DFT results

| formula | space group | case | method | calculated bandgap energy [eV] |
|---|---|---|---|---|
| B3As2Sb | P3m1 | -2.4% uniaxial strain along [0001], other dimensions held | HSE06@PBE | 1.34 |